DFT results

tetradymite-type Sb2SeTe2 (R-3m), Ca substituting for Sb, 1 in 14 / rVV10 (remark: doubtful) / substitutional energy -2.74 eV
zinc mercury oxide Zn2HgO3 (C2/m, No. 12) / GGA-PBEsol / theoretical density 8.790 g/cc / average nearest-neighbor distance ⟨d_NN⟩ 2.050 Å / average bond length from Zn to its 6 closest atoms 2.127 Å
Pt-Pd-Zn compound Pt5Pd2Zn (I4/mmm, No. 139), aluminum-for-platinum substitution (Al(Pt)) (next to 8 Pt and 4 Zn), 1 of 25 replaced / BLYP / average DOS within approximately ±0.4 eV of the Fermi level 0.916 states/eV per atom
In5AlAs6 (R3), neutral Al-on-In antisite (site 1 of 3), 24-atom cell, from the pure elements / HSE (remark: doubtful: it includes the strain energy of another functional's geometry) / defect formation enthalpy ΔH_f -0.48 eV